DFT results

* SnGe5Te6 in Pm, neutral Ge vacancy (site 1 of 3), 24-atom cell, from the pure elements: SevenNet-l3i5 (machine-learned potential) defect formation energy 0.3 eV
* monoclinic Br3FFr6H2 in Cm, #8: r²SCAN cell volume per atom 42 Å3/atom
* triclinic SiTa3 in P1, #1: r²SCAN D(E) averaged from about 0.4 eV below to about 0.4 eV above E_F 0.604 states/eV per atom
* monoclinic GaNi3Pt4 in C2/m, #12: SOGGA D(E) averaged from about 0.4 eV below to about 0.4 eV above E_F 1.190 states/eV per atom, spin polarisation of the electronic states near the Fermi level -31.68 %, maximum spin magnetic moment on a single atom 0.638 μ_B
* orthorhombic AuCa4Ga3 in Pmm2, #25, neutral Ca vacancy (V_Ca) (next to 4 Au and 3 Ga), supercell of 32 atoms: HSE06 D(E) averaged from about 0.4 eV below to about 0.4 eV above E_F 0.434 states/eV per atom
* monoclinic CrNbO6Sr2 in C2/m, #12, neutral O interstitial (O_i), 30-atom supercell, referenced to the pure elements: HSE06 (remark: not the ground state; doubtful: it includes the strain energy of another functional's geometry) defect formation energy 1.8 eV
* TaSi2C3 in I-4m2, neutral Si vacancy, 30-atom cell: r²SCAN D(E) averaged from about 0.4 eV below to about 0.4 eV above E_F 0.173 states/eV per atom
* cubic AgCo4MnSe8 in F-43m, #216: PBEsol cell volume per atom 18 Å3/atom
* CoAg2Al2 in R3m, Pt substituting for Co, 1 in 7: LDA (remark: doubtful: it includes the strain energy of another functional's geometry) energy of substitution -1.4 eV
* rhombohedral CaO3Sn in R-3, #148, Sr substitutional on Ca (Sr_Ca), 1/6 substitution: optB88-vdW (remark: doubtful: it includes the strain energy of another functional's geometry) energy of substitution 0.3 eV
* orthorhombic MoS8Ta2V in Pmm2, #25, neutral H in an interstitial position (H_i), supercell of 24 atoms: LDA D(E) averaged from about 0.4 eV below to about 0.4 eV above E_F 0.491 states/eV per atom, cell spin magnetic moment 0.000 μ_B, maximum spin magnetic moment on a single atom 0.000 μ_B
* monoclinic FeSbTe in P2_1/c, #14: HSE12 calculated electronic band gap 0.9 eV
* L10 CoNi, (110) slab, 5.1 Å thick layer: PBEsol net magnetization 1.3 Bohr magnetons per atom
* cubic GaRhRuZr in F-43m, #216, (110) slab, 8.8 Å thick layer: HSE06 D(E) averaged from about 0.2 eV below to about 0.2 eV above E_F 0.307 states/eV per atom
* ZrAuGa in Pnma, (001) surface, 11.8 Å film: r²SCAN vacuum work function 4.1 eV
* Bi2VSbO8 in I-4: HSEsol+SOC (remark: doubtful: the cell and its end members may not have kept one structure) enthalpy of mixing ΔH_mix from the I41/a end members BiVO4 and BiSbO4 13.43 meV per atom
* monoclinic BiGe2O7Sb in C2, #5: evGW0@PBEsol calculated electronic band gap 3.2 eV
* monoclinic Al3GaIn2P6 in C2, #5, neutral Al on the In site (Al_In) (site 1 of 2), supercell of 36 atoms: r²SCAN mean outward NN displacement Δr around the defect -0.135 angstrom, maximum host-atom displacement 0.142 angstrom
* orthorhombic AgAu2CuSn2 in Immm, #71, (100) slab, 6.0 Å thick layer: PBEsol surface energy σ 0.9 J/m2
* orthorhombic Hf2NTi in Immm, #71, (010) slab, 4.1 Å thick layer: vdW-DF2 vacuum work function 3.0 eV
* IrAl3 in P63/mmc, In substituting for Ir, 12.5% In: r²SCAN lattice parameter a 4.457 angstrom, lattice parameter c 7.777 angstrom, average of the 11 shortest interatomic distances from the doping site 2.873 angstrom, change in average atomic volume 3.556 %
* monoclinic Al2BrITe2 in Cm, #8, As substitutional on Te (As_Te) (site 1 of 2), 1/12 substitution: HSE06+D3(BJ) (remark: doubtful: it includes the strain energy of another functional's geometry) energy of substitution 1.9 eV
* LaAu2Ag2 in I4/mmm, (100) surface, 6.0 Å film: EV93 D(E) averaged from about 0.2 eV below to about 0.2 eV above E_F 0.519 states/eV per atom
* orthorhombic NiRuSi in Pnma, #62: optB86b-vdW D(E) averaged from about 0.4 eV below to about 0.4 eV above E_F 0.821 states/eV per atom